CdIn2Se4 (I-42m) by r2SCAN+SOC -> r²SCAN energy gap with spin-orbit interaction 1.13 eV; vs measured: CdIn2Se4 (phase not stated): band gap = 1.55 eV (298 K)
Na3Dy2BiTe6 (C2/m) by r2SCAN+rVV10 -> volume 31.4 Å³/atom